First-principles data

[HSE06] SrMg2Rh (R3m), neutral Rh-on-Mg antisite (site 2 of 2), 32-atom cell: density of states within about 0.4 eV of the Fermi level = 0.445 states/eV per atom
[HSE06] FrAuSe (Cmcm): formation energy = -0.81 eV per atom
[r2SCAN+D3(BJ)] MgZn₇S₄Se₄ (P3m1): calculated widest gap near the Fermi level = 2.108 eV, calculated gap between filled and empty levels = 2.108 eV
[HSE06] La2Pt3InGa4 (C222), Cd substituting for Ga (site 1 of 3), 1 in 12: substitution energy = 1.20 eV
[r2SCAN+SOC] Cd3ZnS3Te (Cm), (010) surface, 6.2 Å film (remark: doubtful: it includes the strain energy of another functional's geometry): surface energy = 0.32 J/m²
[r2SCAN] (100)-oriented Ir₃Zn₇ surface (C2/m), 20.0 Å film: work function = 4.82 eV
[r2SCAN] (101̄0)-oriented Cu₅Si surface (P6̄2m), 3.8 Å film: work function = 4.18 eV
[TASK] (110)-oriented Ba₂SeTe surface (P4/mmm), 16.9 Å film: electron affinity = 1.26 eV
[LDA] KRh2P2 (I4/mmm): density of states within about 0.2 eV of the Fermi level = 0.317 states/eV per atom
[HSE06] (100)-oriented BaMnFeP₂ surface (I4̄m2), 3.8 Å film: density of states within about 0.2 eV of the Fermi level = 0.147 states/eV per atom, spin polarisation near the Fermi level = 99.99 %, largest spin moment on one atom = 3.999 μB
[HSE06] Ga3B2NP4 (R3m): calculated smallest direct gap = 0.436 eV, hole mass (harmonic mean over directions) = 0.304 m_e
[PBEsol] (110)-oriented Ca₄Mg surface (I4/m), 13.6 Å film: density of states within about 0.2 eV of the Fermi level = 1.418 states/eV per atom
[MACE-MPA-0+D3(BJ) (machine-learned potential)] Ga₆Al₄As₅P₃Sb₂ (C2): volume = 23.0 Å³ per atom
[WC] LaB7C (P-6m2) (remark: doubtful: the cell and its end members may not have kept one structure): energy of mixing from LaC8 and LaB8 in the P6/mmm structure = -72.11 meV/atom
[HSE12s] Sn2Se3Te (Pmn21), sheet, 2 layers (remark: doubtful): ionization potential = 5.62 eV
[MACE-MPA-0 (machine-learned potential)] Ba₂IrNiZn₆ (R3̄m): elastic constant C44 = 37.91 GPa, Poisson's ratio (Hill average) = 0.309, longitudinal speed of sound in a polycrystal = 3.441 km/s, transverse speed of sound in a polycrystal = 1.810 km/s, elastic Debye temperature = 213.7 K
[r2SCAN] (010)-oriented Pt₆Cu₅Al surface (Cmmm), 5.9 Å film: calculated band gap = 0.00 eV
[mBEEF] Ba3PtO4 (I4/mmm), Fe substituting for Pt, 1 in 4 (remark: doubtful: it includes the strain energy of another functional's geometry): substitution energy = -0.70 eV
[r2SCAN] SrPtGa (P6̄m2), neutral interstitial nitrogen atom (Nᵢ), 24-atom cell, from the pure elements (remark: doubtful): formation energy = -0.52 eV
[r2SCAN+D3(BJ)] Mg₅Zn₃O₈ (P2/m), calcium substituting for magnesium (Ca_{Mg}) (site 2 of 3), 1 in 10: substitution energy = 0.30 eV
[r2SCAN] Ga4Al4As5Sb3 (P3m1), Zn substituting for Ga (site 2 of 4), 1 in 12: substitution energy = 0.48 eV
[r2SCAN] YNi₄Zn₈ (C2/m), neutral zinc on the nickel site (Zn_{Ni}), 26-atom cell: density of states within about 0.4 eV of the Fermi level = 0.460 states/eV per atom
[PBEsol] ZnGa₂O₄ spinel, zirconium substituting for gallium (Zr_{Ga}), 1 in 8: substitution energy = -1.66 eV
[r2SCAN] In2SnBi2 (C2/m), Al substituting for Sn, 12.5% Al (remark: doubtful): density of states within about 0.4 eV of the Fermi level = 0.371 states/eV per atom